Simulation summary

With MACE-MPA-0 (machine-learned potential), we obtain for TiTaWPt in P4mm, #99 a shear modulus (Hill average) of 81.98 GPa, a Young's modulus (Hill average) of 218.3 GPa, an elastic constant C11 of 319.7 GPa, an elastic constant C12 of 170.6 GPa, an elastic constant C13 of 160.3 GPa and an elastic constant C33 of 320.3 GPa.

Calculations on Hg2Zn3S3Te2 in Cm, #8 with PET-OMat-S (machine-learned potential) yield a shear modulus (Hill average) of 20.77 GPa, a Young's modulus (Hill average) of 54.62 GPa, a highest zone-centre vibration of the computed cell of 294.8 cm⁻¹, a Poisson's ratio (Hill average) of 0.315, a longitudinal speed of sound in a polycrystal of 3.568 km/s and a transverse speed of sound in a polycrystal of 1.855 km/s.

Calculations on InB6P7 in Imm2 with MACE-MPA-0 (machine-learned potential) yield a shear modulus (Hill average) of 58.40 GPa, a Young's modulus (Hill average) of 150.3 GPa, a Poisson's ratio (Hill average) of 0.287, a Vickers hardness (empirical estimate) of 8.818 GPa, a longitudinal speed of sound in a polycrystal of 7.383 km/s and a transverse speed of sound in a polycrystal of 4.038 km/s.

Calculations on Sc3HfZr2Ni6 in C2/m, #12 with DFT-PBEsol yield a shear modulus (Hill average) of 41.18 GPa, a Young's modulus (Hill average) of 112.3 GPa, a Poisson's ratio (Hill average) of 0.364, a longitudinal speed of sound in a polycrystal of 5.045 km/s, a transverse speed of sound in a polycrystal of 2.333 km/s and an elastic Debye temperature of 313.8 K.

Calculations on Rh2AgSn in Fm-3m with PET-MAD-S 1.6 (machine-learned potential) yield a shear modulus (Hill average) of 38.07 GPa, a Young's modulus (Hill average) of 104.7 GPa, an elastic constant C11 of 160.8 GPa, an elastic constant C12 of 130.1 GPa, an elastic constant C44 of 68.75 GPa and a Poisson's ratio (Hill average) of 0.376.

Calculations on MgBeSbH in P3m1, #156 with PET-OMAD-S (machine-learned potential) yield a shear modulus (Hill average) of 17.80 GPa, a Young's modulus (Hill average) of 48.59 GPa, an elastic constant C11 of 88.38 GPa, an elastic constant C12 of 62.77 GPa, an elastic constant C13 of 38.20 GPa and an elastic constant C33 of 88.53 GPa.

Calculations on MgCd3S2Se2 in Fmm2, #42 with MACE-MPA-0+D3(BJ) (machine-learned potential) yield a shear modulus (Hill average) of 12.65 GPa, a Young's modulus (Hill average) of 35.01 GPa, a Poisson's ratio (Hill average) of 0.384, a longitudinal speed of sound in a polycrystal of 3.822 km/s, a transverse speed of sound in a polycrystal of 1.656 km/s and an elastic Debye temperature of 187.3 K.

With DFT-r2SCAN, we obtain for BaSrSc2Te6 in Cm a shear modulus (Hill average) of 12.32 GPa, a Young's modulus (Hill average) of 32.01 GPa, a highest zone-centre vibration of the computed cell of 216.0 cm⁻¹, an energy of mixing from BaScTe3 and SrScTe3 in the C2/m structure of 1.673 meV/atom, a Poisson's ratio (Hill average) of 0.300 and a longitudinal speed of sound in a polycrystal of 3.014 km/s.